Formula; Case; Functional; Remark; Result
Cu (110), bare; reaction Ru(tmm)(CO)3 → Ru(CO)3* + tmm* (Ru(tmm)(CO)3 = tricarbonyl(trimethylenemethane)ruthenium), in-plane cell area 1.08 nm², pressure of the gas 10 Pa; transition-state theory on rev-vdW-DF2//r2SCAN+rVV10; "this method missed its lab check on sticking probabilities; a higher saddle may lie on the way; crowded by its periodic images; the adsorbed molecule has a nearly broken bond; the product can fall back, so it assumes a further step that takes 1 s"; "log10 of the net rate per site in s⁻¹ at 150 °C, ignoring competing reactions 4.0; log10 of the net rate per site in s⁻¹ at 250 °C, ignoring competing reactions 3.7; log10 of the net rate per site in s⁻¹ at 350 °C, ignoring competing reactions 3.3; log10 of the net rate per site in s⁻¹ at 450 °C, ignoring competing reactions 2.8"
TiN (100), bare; "tricarbonyl(trimethylenemethane)ruthenium adsorbed on a full inhibitor layer of p-toluidine (bound by toluidine → C7H8N* + ½ H2; 5.6 per nm²), less one molecule per cell,, in-plane cell area 1.78 nm², pressure of the gas 10 Pa"; transition-state theory on rev-vdW-DF2//r2SCAN+rVV10; "not checked against measurements; its electronic state is in doubt; with estimated vibrations"; log10 of the equilibrium fractional coverage by the intact molecule at 250 °C, ignoring reactions -10.4